Computed values

Compound	Space group	Case	Method	N(E) within ~0.2 eV of E_F [states/eV per atom]	avg. Fermi velocity v_F [10⁵ m/s]	Spin polarization near the Fermi level [%]	Highest spin magnetic moment among all atomic sites [μB]
FeB2	P6/mmm	+2.4% uniaxial strain along [0001]	r2SCAN meta-GGA	0.560	3.322	-13.72	1.852